DFT results

an O vacancy near the interface of amorphous Y2O3 on amorphous SiO2, 3.0 Å into the amorphous SiO2 from interface 1, at a site bonded to 2 Si
functional: TASK
remark: one site in one model; a metastable level in HSE06; a nearby site is lower; a lower state of another sort isn't counted; includes a wider rearrangement of the stack; not converged with the cell's size; the same calculation in HSE06 missed its lab check
(+2/+1) charge transition level above the a-Y2O3 VBM: 3.08 eV